cubic Nb₆RhPt [Pm-3]
functional: r2SCAN
volume: 17 Å³/atom

trigonal RaCd₂Sb₂ [P-3m1]
functional: r2SCAN
calculated band gap: 0.2 eV

orthorhombic AlBNP [Pmm2], +2.4% uniaxial strain along [001]
functional: r2SCAN
volume: 11 Å³/atom

cubic TiNbMoRu [F-43m]
functional: HSE06
elastic constant C44: 78.16 GPa
Poisson's ratio (Hill average): 0.308
longitudinal speed of sound in a polycrystal: 6.374 km/s
transverse speed of sound in a polycrystal: 3.355 km/s
elastic Debye temperature: 449.4 K

SnHfO3 [R3m], started as R3m
functional: r2SCAN
mean electronic relative permittivity: 5.209
long-wavelength refractive index (mean over directions): 2.282
birefringence (extraordinary less ordinary index): -0.089

trigonal Ga₅AlP₄As₂ [P3m1]
functional: PBEsol
remark: doubtful
mean electronic relative permittivity: 13.73
long-wavelength refractive index (mean over directions): 3.706

Al2B4N3P3 [C222]
functional: WC
remark: doubtful: it includes the strain energy of another functional's geometry
energy of formation: -0.4 eV/atom

tetragonal ordered In₀.₈Al₀.₂Bi [I-4]
functional: HSE06
density of states within about 0.4 eV of the Fermi level: 0.057 states/eV per atom

triclinic InBiTa₂O₈ [P-1]
functional: PBEsol
volume: 13 Å³/atom

tetragonal BaCu₂O₂ [I4₁/amd]
functional: MACE-MPA-0 (machine-learned potential)
lowest optical phonon at the zone centre (negative if imaginary): 40.24 cm⁻¹

monoclinic K₂SrCd₂S₄ [C2/m], on the lattice of K2SrZn2S4
functional: HSE06
lowest optical phonon at the zone centre (negative if imaginary): 43.82 cm⁻¹

tetragonal Mn₂CoZn [P4mm]
functional: WC
density of states within about 0.2 eV of the Fermi level: 1.040 states/eV per atom
mean Fermi velocity: 1.663 10⁵ m/s
spin polarisation near the Fermi level: 13.74 %
largest spin moment on one atom: 3.228 μB